DFT results

CuAl (No. 12), (110) surface, outer planes as cut: Cu/Al/Cu/Cu at depths of 0.0/0.4/0.6/1.0 Å, axes: 12.1 × 4.1 × 6.9 Å / r²SCAN+rVV10//rev-vdW-DF2 (remark: not checked against measurements) / workfunction 4.45 eV
barium-doped ZrO2 in the polar Pca2_1 phase, Ba on 3.12% of cation sites with compensating V_O on 1.56% of O sites, stress-free, single Zr31BaO63 special quasirandom structure, collective polarization reversal through the Pbcm intermediate with oxygen crossing the cation planes / HSE06 on r²SCAN+rVV10 geometries / calculated Eg (at the transition state) 4.95 eV
clean TiN (100) facet, reaction Ru(EtCp)2 → C14H17Ru* + H* (by C-H scission, with the H going to the surface's N; Ru(EtCp)2 = bis(ethylcyclopentadienyl)ruthenium), 1.16 nm² surface unit cell / RPBE//r²SCAN+rVV10 (remark: r2SCAN+rVV10 missed its lab check on barriers; crowded by its periodic images) / transition-state energy referenced to the reactants at infinite separation 2.09 eV
gaseous cod⁺, doublet, cation of: 1,5-cyclooctadiene / ωB97X-D3(BJ) / lowest net charge of one CH group from Hirshfeld population analysis 0.14 e / highest Hirshfeld charge on any CH group 0.15 e / lowest net charge of one CH2 group from Hirshfeld population analysis 0.10 e / highest Hirshfeld charge on any CH2 group 0.11 e / minimum stockholder (Hirshfeld) spin population summed over the atoms of one CH group 0.21 / max Hirshfeld ρ_spin on one CH group 0.25